vdW-DF-C09 gives monoclinic SiF4 [#15] (remark: doubtful) a reciprocal of the direction-averaged inverse hole effective mass of 7.369 m₀. r2SCAN predicts that tetragonal Pb2SnTi3O9 [#123] (pressurized to 6 GPa) has a reciprocal of the direction-averaged inverse hole effective mass of 0.460 m₀. vdW-DF-C09 gives trigonal CdBAsO5 [#152] (remark: doubtful) a reciprocal of the direction-averaged inverse hole effective mass of 1.536 m₀. LAK gives Ge2PbS3 [P-3m1] a reciprocal of the direction-averaged inverse hole effective mass of 0.113 m₀. LDA (VWN) predicts that monoclinic GaBr2 [#12] has a reciprocal of the direction-averaged inverse hole effective mass of 0.945 m₀. PBEsol gives monoclinic ordered K0.5Rb0.5CdIrCl6 [#5] (+2% uniaxial deformation along [100], cell otherwise fixed) (remark: doubtful) a reciprocal of the direction-averaged inverse hole effective mass of 2.866 m₀. PBEsol predicts that tetragonal ordered ZnS0.5Te0.5 [#122] has a reciprocal of the direction-averaged inverse hole effective mass of 0.291 m₀. PBEsol gives orthorhombic BaYLiSe3 [#63] a reciprocal of the direction-averaged inverse hole effective mass of 0.482 m₀. LDA predicts that Rb2KYF6 [Fm-3m] (remark: doubtful) has a reciprocal of the direction-averaged inverse hole effective mass of 5.861 m₀. LDA predicts that BaBi2HfO6 [R3] has a reciprocal of the direction-averaged inverse hole effective mass of 1.953 m₀. LDA predicts that cubic Li6PO5I [#216] (+2% equibiaxial strain in (001)) (remark: doubtful) has a reciprocal of the direction-averaged inverse hole effective mass of 2.846 m₀. r2SCAN gives Ag2InCl5 [Cmcm] a reciprocal of the direction-averaged inverse hole effective mass of 1.348 m₀. r2SCAN predicts that Cs6RbKCu4P4 [Cm] has a reciprocal of the direction-averaged inverse hole effective mass of 1.158 m₀. LMBJ gives orthorhombic SrSnO3 [#74] (+1% equibiaxial strain in (100)) (remark: doubtful) a reciprocal of the direction-averaged inverse hole effective mass of 1.924 m₀. PBEsol gives rhombohedral MgCd2Zn4Te7 [#160] (pressurized to 4 GPa) a reciprocal of the direction-averaged inverse hole effective mass of 0.264 m₀. rev-vdW-DF2 predicts that monoclinic Zr2TiPtS8 [#10] (ε_[010] = +1.2%, uniaxial) (remark: doubtful: the gap is so narrow that the bands may be inverted) has a reciprocal of the direction-averaged inverse hole effective mass of 0.635 m₀. r2SCAN+D3(BJ) predicts that triclinic C26H26S2 [#2] (pressurized to 2 GPa) (remark: doubtful: two programs disagree under rVV10) has a reciprocal of the direction-averaged inverse hole effective mass of 1.378 m₀. PBEsol gives NbVO5 [P4/nmm] a reciprocal of the direction-averaged inverse hole effective mass of 2.030 m₀. mTASK predicts that CO2-III has a reciprocal of the direction-averaged inverse hole effective mass of 3.698 m₀. r2SCAN predicts that rhombohedral CuInSi2O6 [#146] (+1% equibiaxial strain in (0001)) (remark: doubtful) has a reciprocal of the direction-averaged inverse hole effective mass of 4.261 m₀. HSE06 predicts that Sr2ZrSnO6 [Fm-3m] (remark: doubtful) has a reciprocal of the direction-averaged inverse hole effective mass of 1.182 m₀. rMS-RPBEl predicts that cubic Sr4Al6O12Te [#217] has a reciprocal of the direction-averaged inverse hole effective mass of 4.757 m₀. optB88-vdW+U+SOC predicts that LaCuF6 [R-3] (remark: doubtful) has a reciprocal of the direction-averaged inverse hole effective mass of 2.002 m₀. rVV10 predicts that monoclinic C7H4BrNSe [#4] (remark: doubtful) has a reciprocal of the direction-averaged inverse hole effective mass of 5.074 m₀.